- Mg2AgZn2Hg in C2/m, #12, +2.25% biaxial strain in the (001) plane: HISS lowest ω_opt(Γ) (< 0 if imaginary) 11.65 cm⁻¹
- InGa3N3Sb in Pm, #6: PET-OMat-S (machine-learned potential) lowest ω_opt(Γ) (< 0 if imaginary) 63.86 cm⁻¹
- FrK3I4 in Cmmm, #65: r²SCAN lowest ω_opt(Γ) (< 0 if imaginary) 24.44 cm⁻¹, average high-frequency dielectric constant 2.724, directionally averaged long-wavelength refractive index 1.651
- Li6S2Se in I4/mmm, #139, +1.5% biaxial strain in the (001) plane, other dimensions held: r²SCAN lowest ω_opt(Γ) (< 0 if imaginary) 119.1 cm⁻¹, average high-frequency dielectric constant 3.738, directionally averaged long-wavelength refractive index 1.933, linear birefringence (e-ray index minus o-ray index) -0.004